Calculated properties

Calculations on Ge on In's site next to N on O's site in bixbyite In2O3 (space group Ia-3) (charge +3, spin 1/2, on the In site with 6 O at a mean 2.19 Å, about C1 symmetry, nucleus: In with 6 O at 2.11 to 2.33 Å, 3.19 Å from the atom with the most spin) with HSE06 yield a C$_Q$(¹¹⁵In) of 234 MHz, an EFG asymmetry parameter η of 0.26, a N↑ − N↓ in the atom's Voronoi cell of 0.006 electrons, an atomic s spin population ρ$_s$ (PAW sphere) of 0.001 electrons, a N$_p$↑ − N$_p$↓ in the atom's PAW sphere of 0.004 electrons and a N$_d$↑ − N$_d$↓ in the atom's PAW sphere of 0.003 electrons.
Calculations on F on O's site next to Li on Zn's site in InGaZnO4 (space group P2/m) (Ga and Zn ordered in rows, charge +2, spin 1, on the O site with 3 In and 1 Zn at a mean 2.12 Å, about C1 symmetry, nucleus: In with 6 O at 2.14 to 2.23 Å, 4.56 Å from the atom with the most spin) with HSE06 yield a C$_Q$(¹¹⁵In) of 160 MHz, an EFG asymmetry parameter η of 0.86, a N↑ − N↓ in the atom's Voronoi cell of -0.001 electrons, an atomic s spin population ρ$_s$ (PAW sphere) of -0.001 electrons and a N$_d$↑ − N$_d$↓ in the atom's PAW sphere of 0.001 electrons.